Calculated properties

## ScTa2Fe3 [P4/mmm]
DFT-r2SCAN results
average Sc Bader charge: 1.41 e
average Ta Bader charge: 0.84 e
average Fe Bader charge: -1.03 e

## ordered Ta₀.₈Nb₀.₂Mn [#123]
DFT-r2SCAN results
average Ta Bader charge: 0.74 e
average Nb Bader charge: 0.76 e
average Mn Bader charge: -0.74 e

## Ca₂NiPt₂ [#71]
DFT-r2SCAN results
average Ca Bader charge: 1.38 e
average Ni Bader charge: -0.22 e
average Pt Bader charge: -1.27 e

## SrAuScTe₃ [#62]
r2SCAN+rVV10 results
average Sr Bader charge: 1.47 e
average Au Bader charge: -0.37 e
average Sc Bader charge: 1.70 e
average Te Bader charge: -0.94 e

## BiMg₂InO₆ [#146]
DFT-r2SCAN results
average Bi Bader charge: 2.56 e
average Mg Bader charge: 1.76 e
average In Bader charge: 1.97 e
average O Bader charge: -1.34 e

## MgCu₂Zn₁₀ [#69]
DFT-r2SCAN results
average Mg Bader charge: 1.62 e
average Cu Bader charge: -0.30 e
average Zn Bader charge: -0.10 e

## Cr₅O₈ [#12]
r2SCAN+U results
average Cr Bader charge: 1.89 e
average O Bader charge: -1.18 e

## Ba₅ZnIn₂ [#55]
DFT-r2SCAN results
average Ba Bader charge: 0.95 e
average Zn Bader charge: -1.40 e
average In Bader charge: -1.67 e